| Compound | Symmetry | System | Functional | Result |
|---|---|---|---|---|
| CuF3 | C2/m, #12 | - | r²SCAN+D3(BJ) | calculated band-gap energy 1.6 eV |
| BaCaSi4 | C2221, #20 | - | MACE-MPA-0 (machine-learned potential) | G_VRH 19.98 GPa; E_Hill 54.05 GPa; maximum zone-centre vibrational frequency of the computational cell 367.6 1/cm; formation energy referenced to the P4332 phases of BaSi2 and CaSi2 7.781 meV/atom; Poisson's ratio (Voigt–Reuss–Hill average) 0.352; longitudinal wave speed c_L in a polycrystal 5.069 km s⁻¹ |
| TiIr2Ga | I4/mmm, #139 | - | DFT-PBEsol | D(E) averaged from about 0.2 eV below to about 0.2 eV above E_F 0.254 states/eV per atom; average v_F 7.375 10⁵ m/s; G_VRH 113.1 GPa; E_Hill 295.7 GPa; C11 366.2 GPa; C12 204.7 GPa |
| ScInN2 | Pmmn | at 6 GPa | DFT-HSE06 | calculated band-gap energy 3.0 eV |
| Cs3TaS4 | I-43m, #217 | - | DFT-HSE06 | calculated minimum direct band gap 3.678 eV |
| Ba4FeCuO6 | C2/m | - | DFT-HSE06 | formation energy per atom -2.2 eV atom⁻¹ |
| YIr2GeP | I4mm | - | DFT (LDA) | D(E) averaged from about 0.2 eV below to about 0.2 eV above E_F 0.365 states/eV per atom |
| Hf2TiSiO8 | I-4m2, #119 | pressure: 3 GPa | HSE06+BSE | E_B of the lowest-lying direct exciton 0.590 eV; spectral position of the lowest-energy bright exciton 4.987 eV; refractive index n at 589 nm with electron-hole interaction 2.095 |